La6AlSb2(10-10) surface (P-62m, No. 189), 14.7 Å thick film
functional: r²SCAN
work function: 2.75 eV